Within r²SCAN-D4/SMD//B3LYP-D4, the aqueous cleavage of the Si-O bond of SiH(SiH3)2-OH (a cluster model of silicon) by H3PO4 (3 further explicit waters, etchant at 1 mol/L, direct path with no adduct) (remark: this method missed its lab check; the change with temperature is unreliable) is found to have a per-bond log10 TST rate (rate in s⁻¹) for 1 M etchant at T = 80 °C of 2.8 and a per-bond log10 TST rate (rate in s⁻¹) for 1 M etchant at T = 160 °C of 2.8. Si–Ge bond oxidation in SiF3-GeH3 (SiGe cluster model) by aqueous H2O2 (multistep oxidation in 1 M etchant with 3 extra explicit solvent waters) was studied in ωB97M-V/C-PCM//B3LYP-D4 (remark: this method missed its lab check; the change with temperature is unreliable; ωB97M-V's barriers for Ge and SiGe are far above those from measured etch rates), where its per-bond log10 TST rate (rate in s⁻¹) for 1 M etchant at T = 80 °C equals 1.2.